With rev-vdW-DF2, we obtain for CH₃Br(ads) on Mo₅Si₃(110) with Si termination a shortest Br–Mo bond length between adsorbate and surface of 2.68 angstrom, a maximum C-H bond length within the adsorbate of 1.10 angstrom and a r(C–Br) within the adsorbate of 2.03 angstrom.